{"formula": "cubic Zr3Ni4Bi4", "sg": "P-43m", "xc": "HSE06", "calculated least direct gap [eV]": 1.19, "calculated band gap with spin-orbit coupling [eV]": 0.68}
{"formula": "Ba2LuO3(O2)", "sg": "P21/c", "xc": "r²SCAN", "net magnetic moment [μB per atom]": 0.00}
{"formula": "orthorhombic AlVBO4", "sg": "Pnma", "case": "start: r²SCAN", "xc": "DFT (r²SCAN)", "band gap of the r2SCAN run from which G0W0 starts [eV]": 2.79}
{"formula": "rhombohedral TiNb2Al", "sg": "R-3m", "xc": "r²SCAN", "formation energy [eV per atom]": -0.20}
{"formula": "trigonal Ag3SbO3", "sg": "P-3", "xc": "r²SCAN+rVV10", "net magnetic moment [μB per atom]": 0.00}
{"formula": "orthorhombic V5Si3", "sg": "Pnma", "xc": "r²SCAN", "remark": "the magnetic order is undecided", "largest atomic moment [μB]": 0.55, "magnetisation [T]": 0.10, "size of the spin polarisation at Fermi level [%]": 14, "lead of parallel spins over the best other order [meV per magnetic atom]": 4}
{"formula": "orthorhombic PaTiN3", "sg": "Pnma", "xc": "r²SCAN", "net magnetic moment [μB per atom]": 0.00}
{"formula": "monoclinic Sn2Si", "sg": "P2_1/c", "xc": "r²SCAN", "volume [Å³ per atom]": 30.4}